DFT results

1. NaTeCl6 (C2/m, No. 12): r2SCAN+rVV10 magnetic moment 0.00 μB/atom
2. Ba6Ge2N (P21/c): r2SCAN shifted to the HSE06 gap refractive index n (λ → ∞) 3.71, ε∞ 13.8, RI at 589 nm 3.13, long-wavelength birefringence 0.239, birefringence value (Δn) at λ = 589 nm 0.365, photon energy hν at the 1 per micron onset of direct absorption 0.95 eV
3. Mg17PtAl11 (Cm, No. 8): DFT-r2SCAN EFG Vzz (Pt) 2.98 ×10²¹ V/m², Pt quadrupolar asymmetry parameter ηQ 0.76
4. Ag3NSeO3 (R3c): DFT-r2SCAN single-axis rms displacement u_rms (Ag, 298 K) 0.159 Å, single-axis rms displacement u_rms (N, 298 K) 0.133 Å, single-axis rms displacement u_rms (Se, 298 K) 0.111 Å, single-axis rms displacement u_rms (O, 298 K) 0.146 Å
5. V2Cl3F (C2/m, No. 12): r2SCAN + spin-orbit coupling magnetocrystalline anisotropy energy per unit volume 0.040 MJ/m³, MCA energy 0.016 meV per magnetic atom
6. Sc3Pt (Cmcm, No. 63): DFT-r2SCAN EFG Vzz (Pt) 34.3 ×10²¹ V/m², Pt quadrupolar asymmetry parameter ηQ 0.34
7. AuCrS4 (P2/m, No. 10), 197Au Mössbauer spectrum: DFT-r2SCAN QS(Au) 2.21 mm/s, EFG Vzz (Au) 20.1 ×10²¹ V/m², Au quadrupolar asymmetry parameter ηQ 0.50
8. Cs6AuH4 (Cmcm, No. 63), 197Au Mössbauer spectrum: r2SCAN+rVV10 QS(Au) 1.24 mm/s, EFG Vzz (Au) 10.5 ×10²¹ V/m², Au quadrupolar asymmetry parameter ηQ 0.88
9. NiRh6Zn (C2/m, No. 12): r2SCAN + spin-orbit coupling Ni orbital magnetic moment (spin quantization axis along [2 0 −1]) 0.063 μ_B
10. MnCr2VO8 (Cmmm): DFT-r2SCAN mean combined spin moment of each Mn atom and the polarization it induces 2.78 μ_B, mean combined spin moment of each Cr atom and the polarization it induces 2.33 μ_B, mean combined spin moment of each V atom and the polarization it induces 0.33 μ_B
11. Mn6Ni16P7 (Fm-3m, No. 225): r2SCAN + spin-orbit coupling orbital moment of Mn for c-axis magnetisation 0.014 μ_B, orbital magnetic moment of manganese with spins along the a axis 0.015 μ_B
12. Sr5Ru4O15 (P-3c1, No. 165): DFT-r2SCAN energy span of the magnon dispersion 81 meV, slowest magnon speed 18 km s⁻¹